Calculated properties

r2SCAN+U shifted to the HSE06 gap predicts that double perovskite Sr2CrSbO6 (C2/m) has a n_∞ of 1.97, an ε_∞ of 3.86, a refractive index at a wavelength of 589 nm of 2.00, a double refraction at long wavelengths of 0.014, a birefringence Δn at 589 nm of 0.015 and an Abbe number of 36.
r2SCAN+rVV10 predicts that Rb3AuPo (P63/m) has a real part of the dielectric function at 633 nm of 2.9 and an ε″(633 nm) of 0.74.
r2SCAN+rVV10 predicts that niobium trisulfide (NbS3) (P21/m) has a plasma frequency of 4.81 eV, a root mean square (RMS) electron velocity on the Fermi surface of 7.46 ×10⁵ m/s, a ρ_0λ product of 18.7 ×10⁻¹⁶ Ω m², a plasma frequency along the direction where it is lowest of 1.59 eV, a maximum plasma energy ħω_p of 7.41 eV and a figure of merit ρλ along the optimal transport axis of 10.2 ×10⁻¹⁶ Ω m².
r2SCAN predicts that Ca4IrZn (C2/c) has a modulus of rigidity (G) of 12.1 GPa, an elastic modulus of 32.1 GPa, a Poisson's ratio ν of 0.32, a ρ_calc of 4.00 g cm⁻³, a bulk modulus −V(∂P/∂V) of 29.6 GPa and a universal elastic anisotropy (A_U) of 2.8.
r2SCAN gives Cs2SnTe3O12 (R-3m) a mean atomic volume of 15.0 A^3/atom.
r2SCAN gives Ti5Nb5Ge6 (Amm2) an imaginary dielectric function ε_2 (interband only) at 0.5 eV of 75, an imaginary dielectric function ε_2 (interband only) at 0.75 eV of 40, an imaginary dielectric function ε_2 (interband only) at 1 eV of 31, an imaginary dielectric function ε_2 (interband only) at 1.25 eV of 27, an imaginary dielectric function ε_2 (interband only) at 1.5 eV of 24 and an imaginary dielectric function ε_2 (interband only) at 2 eV of 23.
r2SCAN + spin-orbit coupling gives RbP3O8 (P-3) an electronic band gap at the r2SCAN+SOC level of 6.00 eV.
r2SCAN+U predicts that PuZrF7 (P21) has an average net Bader charge per Pu atom of 2.42 e, an average net Bader charge per Zr atom of 2.90 e and an average net Bader charge per F atom of -0.76 e.
r2SCAN predicts that NaCu(IO3)3 (P-1) has a m_e* at 15° from b of 12 m0.
r2SCAN+U gives TlMgUBr6 (P-31c) a V_zz at the Tl nucleus of -1.74 ×10²¹ V/m², an EFG asymmetry parameter η at the Tl site of 0.00, a V_zz at the Mg nucleus of -0.122 ×10²¹ V/m², an EFG asymmetry parameter η at the Mg site of 0.00, a Mg quadrupolar coupling constant C_Q (absolute value) of 0.586 MHz and a frequency of the uppermost Mg NQR line of 0.176 MHz.
r2SCAN+U+rVV10 predicts that NiPtF2 (R-3m) has an absolute value of the spin moment μ_S at the Ni site (SOC included) of 1.71 μB, an absolute value of the spin moment μ_S at the Pt site (SOC included) of 0.41 μB and a total spin magnetization with SOC of 2.40 μB per formula unit.
r2SCAN predicts that CuB2O4 (I-42d) has a K/μ of 1.67, a longitudinal speed of sound of 9.23 km s⁻¹, a transverse elastic wave velocity v_t of 5.32 km s⁻¹, a v_m of 5.91 km s⁻¹, a Debye temperature of 851 K and a κ_min of 2.6 W/(m K).
r2SCAN predicts that Ni4Pt5 (I4/mmm) has a mean atomic volume of 13.4 A^3/atom.
r2SCAN+rVV10 predicts that SrUI6 (C2/c) has a ΔH_f of -1.39 eV/atom.
r2SCAN predicts that Zr2N2S (P63/mmc) has a band gap pressure coefficient of 1.7 meV/GPa, a calculated slope of E_g versus the natural logarithm of volume of -0.28 eV, a calculated change in the smallest direct energy gap per unit volumetric strain of -0.82 eV and a bulk modulus −V(∂P/∂V) of 170 GPa.
r2SCAN predicts that UReB4 (Cmmm) has an average Bader volume of U of 16.6 Å^3, an average Bader volume of Re of 13.9 Å^3 and an average Bader volume of B of 7.8 Å^3.
r2SCAN gives Mg6NiAu5 (Cmmm) a stiffness coefficient c44 of 59.9 GPa, a stiffness coefficient c55 of 60.8 GPa and a stiffness coefficient c66 of 12.6 GPa.
r2SCAN predicts that Ba3Pd4Cu4 (I-43m) has a R(450 nm) of 48 %, a R(550 nm) of 51 %, a R(633 nm) of 58 % and a R(650 nm) of 58 %.
r2SCAN gives La2W2Si2C (C2/m) an average net Bader charge per La atom of 1.49 e, an average net Bader charge per W atom of 0.32 e, an average net Bader charge per Si atom of -0.97 e and an average net Bader charge per C atom of -1.68 e.
r2SCAN gives NaPb3 (Pm-3m) a V_zz at the Na nucleus of 0.00 ×10²¹ V/m², a V_zz at the Pb nucleus of 10.1 ×10²¹ V/m² and an EFG asymmetry parameter η at the Pb site of 0.00.
r2SCAN gives La3Pt3Si7 (Amm2) an average Bader volume of La of 20.9 Å^3, an average Bader volume of Pt of 24.3 Å^3 and an average Bader volume of Si of 16.1 Å^3.
r2SCAN gives BaPd3Ge (Imma) a stiffness coefficient c11 of 119 GPa, a stiffness coefficient c12 of 54.2 GPa, a stiffness coefficient c13 of 80.7 GPa, a stiffness coefficient c22 of 115 GPa, a stiffness coefficient c23 of 79.1 GPa and a stiffness coefficient c33 of 119 GPa.
r2SCAN predicts that LaYAu2Si2 (P-3m1) has a real part of the dielectric function at 633 nm of -3.2 and an ε″(633 nm) of 15.
r2SCAN predicts that Pd2HfGa (Fm-3m) has a K_0 of 169 GPa.
r2SCAN gives SrAu4Zn6 (P-6m2) a density of states at the Fermi energy including spin-orbit interaction of 0.37 per eV per atom.
HSE06 predicts that Fe3Pd3Pt2 (Cmmm) has a calculated band gap of 0.00 eV.
r2SCAN+rVV10 predicts that GdTlPo2 (R-3m) has a V_zz at the Gd nucleus of -0.72 ×10²¹ V/m², an EFG asymmetry parameter η at the Gd site of 0.17, a Gd quadrupolar coupling constant C_Q (absolute value) of 22.2 MHz, a frequency of the uppermost Gd NQR line of 11.2 MHz, a V_zz at the Tl nucleus of -2.65 ×10²¹ V/m² and an EFG asymmetry parameter η at the Tl site of 0.01.
r2SCAN gives ScHf2Ni4Si4 (Immm) a K_0 of 174 GPa.
r2SCAN gives topaz (Al2SiO4F2) a V_zz at the F nucleus of 10.3 ×10²¹ V/m² and an EFG asymmetry parameter η at the F site of 0.13.
r2SCAN+rVV10 gives BaPd2Bi2 (I4/mmm) a Pd quadrupolar coupling constant C_Q (absolute value) of 14.0 MHz, a frequency of the uppermost Pd NQR line of 4.19 MHz, a V_zz at the Bi nucleus of 44.3 ×10²¹ V/m², an EFG asymmetry parameter η at the Bi site of 0.00, a Bi quadrupolar coupling constant C_Q (absolute value) of 452 MHz and a frequency of the uppermost Bi NQR line of 75.3 MHz.
r2SCAN predicts that Sr3IrAu (C2/m) has a DOS at E_F of 0.59 per eV per atom.
r2SCAN+rVV10 gives C9H10N4O (P-1) a density-of-states mass of conduction electrons of 5.8 m0, a conduction band effective density of states N_c at 300 K of 3.5e+20 cm^-3, an energy separation between the two lowest conduction bands of 0.00 eV, an effective mass (holes) of 6.4 m0, a m*_DOS,h of 7.8 m0 and a valence band effective density of states N_v at 300 K of 5.5e+20 cm^-3.